Simulation summary

As measured, LiCl (rock-salt (B1), Fm-3m) at ambient pressure has a = 5.13 Å (298 K). As measured, LiCl (rock-salt, Fm-3m) at ambient pressure has a density of 2.068 g/cm³ (298 K). DFT-r2SCAN gives rock-salt LiCl (at 6 GPa) a lattice constant a of 4.883 Å, a density of 2.418 g/cm³, a mean distance to the nearest neighbour of 2.442 Å, a shortest distance from Li to its first shell of neighbours of 2.442 Å, a longest distance from Li to its first shell of neighbours of 2.442 Å and a change in volume of -11.78 %.
r²SCAN+D3(BJ) predicts that Sn4S3Se4Te (P3m1) (+1.5% uniaxial strain along [0001]) has a lattice constant a of 3.787 Å, a lattice constant c of 25.18 Å, a density of 5.386 g/cm³, a mean distance to the nearest neighbour of 2.673 Å, a shortest distance from S to its first shell of neighbours of 2.610 Å and a longest distance from S to its first shell of neighbours of 2.613 Å.
As measured, Ni2In3 (δ', D5_13, P-3m1) at ambient pressure has a = 4.39, c = 5.3 Å. DFT-PBEsol predicts that Ni2In3 (P-3m1) (at 3 GPa) has a lattice constant a of 4.318 Å, a lattice constant c of 5.234 Å, a density of 9.076 g/cm³, a mean distance to the nearest neighbour of 2.597 Å, a shortest distance from Ni to its first shell of neighbours of 2.596 Å and a longest distance from Ni to its first shell of neighbours of 2.900 Å.
DFT-PBEsol predicts that In3GaPSb3 (Pmm2) has a lattice constant a of 4.421 Å, a lattice constant b of 4.427 Å, a lattice constant c of 12.52 Å, a density of 5.490 g/cm³, a mean distance to the nearest neighbour of 2.671 Å and a shortest distance from P to its first shell of neighbours of 2.606 Å.